According to r²SCAN+rVV10, layered hexagonal (held flat) AlN with Zn on 8.33% of the cation sites and Si on 8.33% of the cation sites (clamped to the wurtzite phase's (0001) plane at +1% biaxial strain, one quasi-random Al40Zn4Si4N48 cell) has an average volume per cation of 18.70 Å³, an axial ratio c/a of 1.406 and an in-plane film stress, averaged over the two in-plane directions (tensile > 0) of -25.4 GPa.

According to r²SCAN+rVV10, antipolar o-HfO2 (Pbca) with 3.12% Ca cation substitution compensated by 1.56% vacancies on the O sublattice (epitaxially strained to the (111) plane of the polar phase at +3% biaxial strain, in its own lowest-energy orientation, single Hf31CaO63 SQS) has an average volume per cation of 34.38 Å³ and an in-plane film stress, averaged over the two in-plane directions (tensile > 0) of 10.8 GPa.

At the r²SCAN+rVV10 level, Ce-substituted Pca2₁ HfO2, 6.25% of cation sites (film orientation (111), -1% biaxial strain, single quasi-random Hf30Ce2O64 supercell, lowest unconstrained path located for switching 32 formula units) shows a V‡ per cation site of 33.48 Å³ and a theoretical bandgap (at the transition state) of 2.45 eV.

According to r²SCAN+rVV10, Mg-substituted wurtzite Al0.75Sc0.25N, 12.5% on cation sites, with 4.17% of N sites vacant to compensate (zero pressure, one Al30Sc12Mg6N46 SQS) has an average volume per cation of 23.16 Å³, an axial ratio c/a of 1.528 and a mean dimensionless internal parameter, u of 0.4045.